First-principles data

Calculations on one CH4 molecule in TiSi2O6 (amorphous) with rev-vdW-DF2 on r2SCAN+rVV10 geometries (remark: not checked against measurements; a learned potential made the glass; in some cells counted from a lower form of the glass) yield a median over 5 cells of the minimum solution energy (relative to the free gas, negative if bound) of -0.27 eV.